Simulation summary

crystal & functional & remark & result \\
\hline
I4/mmm BaO2(001) on P4mm BaTiO3(210) & r²SCAN+rVV10 & - & separation work 1.15 J/m²; d_min (film–substrate) 2.05 Å; interfacial dipole energy -0.698 eV \\
P-3m1 TiTe2(0001) on Pnma NiSi(011) & r²SCAN+rVV10 & - & separation work 0.830 J/m²; d_min (film–substrate) 2.58 Å; Φ(TiTe2) − Φ(NiSi) 0.240 eV \\
Pm-3m CoGa(110) on Fm-3m NaCl(100) & r²SCAN+rVV10 & this method failed a lab check: work of separation & separation work 0.303 J/m² \\
Fm-3m Au(111) on I41/amd TiO2(101) & r²SCAN+rVV10 & this method failed a lab check: work of separation & separation work 0.576 J/m² \\
Fm-3m SrCl2(111) on R-3m Ba3As2O8(0001) & r²SCAN+rVV10 & - & separation work 0.189 J/m²; d_min (film–substrate) 3.33 Å; interfacial dipole energy 0.108 eV \\
W(110) on top of BaO(001) & r²SCAN+rVV10 & this method failed a lab check: a work of adhesion's change between two substrates & ideal work of separation (W_sep) 1.40 J/m²; work of adhesion W_ad (at most 2γ_metal) 1.40 J/m²; wetting angle 130 degrees \\
Fm-3m Au(111) on P-3m1 SrMg2Sb2(0001) & r²SCAN+rVV10 & this method failed a lab check: work of separation & separation work 1.37 J/m² \\
Fm-3m NaF(100) on R-3m RbLaSe2(10-14) & r²SCAN+rVV10 & - & separation work 0.385 J/m²; d_min (film–substrate) 2.54 Å; interfacial dipole energy -1.06 eV \\